Calculated properties

## isolated Lu⁰–Hg⁰ atom pair, lowest electronic state found, the interaction energy over the bare nuclei's repulsion
scalar-relativistic r2SCAN results
remark: not checked against measurements
φ(r = 1 Å): 0.00375
φ(r = 1.1 Å): 0.00259
φ(r = 1.2 Å): 0.00182
φ(r = 1.3 Å): 0.00129
φ(r = 1.4 Å): 0.000920
φ(r = 1.5 Å): 0.000660